Calculated properties

| compound | case | method | remark | mean cation–anion bond length in cation layer 1 (numbered from the higher-vacuum-level side) [angstrom] | mean cation–anion bond length in cation layer 2 (numbered from the higher-vacuum-level side) [angstrom] | mean cation–anion bond length in cation layer 3 (numbered from the higher-vacuum-level side) [angstrom] | mean cation–anion bond length in cation layer 4 (numbered from the higher-vacuum-level side) [angstrom] | mean cation–anion bond length in cation layer 5 (numbered from the higher-vacuum-level side) [angstrom] |
|---|---|---|---|---|---|---|---|---|
| free-standing Hf₀.₅Zr₀.₅O₂ slab (parent phase: antipolar orthorhombic Pbca, orientation: (211), cation layers: 5) | indexed on a 10.0 × 5.2 × 5.1 Å cell, Hf and Zr in alternate planes, at -1.5% biaxial strain, bare | r²SCAN+rVV10 | not checked against measurements | 2.109 | 2.128 | 2.129 | 2.129 | 2.108 |